W (Im-3m), (111) surface, 15.6 Å film
functional: PBE
work function: 4.20 eV
lab value: work function 4.38 eV (single crystal, (111) face, from Richardson plot, thermionic emission)

LaAuO2 (R-3m), (11-20) surface, 3.9 Å film
functional: PBE
calculated minimum direct band gap: 2.976 eV

(110) cubic CaCl2 surface (Fm-3m, no. 225), 9.4 Å film
functional: PBEsol
average nearest-neighbour interatomic distance: 2.729 angstrom
slab thickness between the outermost nuclei: 7.261 angstrom
minimum interatomic distance: 2.679 angstrom

rhombohedral GaYO3 (R3c, no. 161)
functional: PBE
electron effective mass: 0.44 m_e